Computed values

omega-phase Nb / GFN1-xTB (tight binding) (remark: without LO-TO splitting) / top optical phonon: 143 cm-1
MgCdSSe (P3m1), +2.4% uniaxial strain along [11-20] / PBEsol (remark: without LO-TO splitting) / top optical phonon: 328 cm-1
orthorhombic PdPtMn2 (Pmmm) / SevenNet-0 (machine-learned potential) (remark: not the ground state; without LO-TO splitting) / top optical phonon: 216 cm-1
orthorhombic Ga4PAs3 (Amm2), -1.5% biaxial strain in the (001) plane / r2SCAN (remark: without LO-TO splitting) / top optical phonon: 353 cm-1
CsLaCl4 (R-3m), at 6 GPa / SevenNet-0 (machine-learned potential) (remark: without LO-TO splitting) / top optical phonon: 257 cm-1
CsCl-type RuHf / PBE (remark: without LO-TO splitting) / top optical phonon: 163 cm-1
tetragonal LaC2 (I4/mmm), on the lattice of YC2 / PBEsol (remark: without LO-TO splitting) / top optical phonon: 1747 cm-1
cubic Ti4C3N (Pm-3m), +1.5% uniaxial strain along [001] / PET-MAD-S 1.6 (machine-learned potential) (remark: without LO-TO splitting) / top optical phonon: 596 cm-1
rhombohedral HgCdS2 (R3m) / Stillinger-Weber (force field) (remark: without LO-TO splitting) / top optical phonon: 370 cm-1
SnBi (I-4m2), +1.2% biaxial strain in the (100) plane / PBEsol (remark: without LO-TO splitting) / top optical phonon: 94 cm-1
ScInN2 (R-3m), +2% biaxial strain in the (10-10) plane / PBE (remark: without LO-TO splitting) / top optical phonon: 546 cm-1
half-Heusler ScNiBi (F-43m) / PBE (remark: without LO-TO splitting) / top optical phonon: 213 cm-1